[SevenNet-0 (machine-learned potential)] cadmium hafnate (R-3) (remark: without LO-TO splitting): maximum zone-center phonon frequency (no LO-TO splitting) = 624 cm-1